AlCo2Si (P4/mmm) was studied in r²SCAN, where its density of electronic states g(E) within roughly 0.4 eV on either side of the Fermi level equals 0.258 states/eV per atom, its near-EF spin polarization equals 53.63 %, its highest Γ-point phonon frequency of the simulation cell equals 431.4 cm-1, its highest spin moment of any atom equals 0.733 μB and its formation energy referenced to the Pm-3m phases of CoSi and CoAl equals -82.41 meV per atom.
AlAgSe2 (Pmn2_1) was studied in PBEsol+D3(BJ), where its density of electronic states g(E) within roughly 0.4 eV on either side of the Fermi level equals 0.051 states/eV per atom.
Within BEEF-vdW, Y2NO (C2/m) is found to have a density of electronic states g(E) within roughly 0.4 eV on either side of the Fermi level of 0.264 states/eV per atom.
MgCd2Ge3As6 (C2) was studied in HSE12s, where its density of electronic states g(E) within roughly 0.4 eV on either side of the Fermi level equals 0.091 states/eV per atom.
Within BLYP, AuGeSb (P213) (on the lattice of AuSnSb) is found to have a density of electronic states g(E) within roughly 0.4 eV on either side of the Fermi level of 0.491 states/eV per atom.
ZrHf3Se5Te3 (P3m1) was studied in r2SCAN+rVV10, where its density of electronic states g(E) within roughly 0.4 eV on either side of the Fermi level equals 0.201 states/eV per atom.
Within r²SCAN, Ir4PdAuZn6 (I4/mmm) is found to have a density of electronic states g(E) within roughly 0.4 eV on either side of the Fermi level of 0.429 states/eV per atom and a highest Γ-point phonon frequency of the simulation cell of 236.2 cm-1.
CrV2Nb3 (Cmmm) was studied in LDA (VWN), where its density of electronic states g(E) within roughly 0.4 eV on either side of the Fermi level equals 1.396 states/eV per atom.
Within r²SCAN, NbTaHfC2 (C2) is found to have a density of electronic states g(E) within roughly 0.4 eV on either side of the Fermi level of 0.304 states/eV per atom, a highest Γ-point phonon frequency of the simulation cell of 692.1 cm-1 and a formation energy referenced to the Immm phases of HfNb2C2 and HfTa2C2 of -1.502 meV per atom.
Within rMS-RPBEl, SnIn5Ni6 (R32) (+2.25% [0001]/[1-100] shear strain) is found to have a density of electronic states g(E) within roughly 0.4 eV on either side of the Fermi level of 0.522 states/eV per atom.
WMoVS4 (Cm) was studied in PBEsol (remark: not the ground state), where its density of electronic states g(E) within roughly 0.4 eV on either side of the Fermi level equals 0.581 states/eV per atom, its near-EF spin polarization equals -5.85 %, its Hill shear modulus equals 79.16 GPa, its Young's modulus (Voigt–Reuss–Hill average) equals 187.3 GPa, its highest Γ-point phonon frequency of the simulation cell equals 413.8 cm-1 and its highest spin moment of any atom equals 1.162 μB.
Tl4HgCd3Cl4 (I-42m) ((001)-plane biaxial strain: +2.4%) was studied in optB88-vdW (remark: doubtful), where its density of electronic states g(E) within roughly 0.4 eV on either side of the Fermi level equals 0.096 states/eV per atom.